Computed values

Formula & Symmetry & Case & Theory & Result \\
\hline
Mn2Rh3Sb & P-3m1 & -3% biaxial strain in the (0001) plane & PBEsol & mean in-plane stress σ∥ (positive = tensile) -11.26 GPa \\
Cd₂BaP₂ & P-3m1, trigonal & - & PET-OMAD-S (machine-learned potential) & volume per atom 24.8 Å³ per atom \\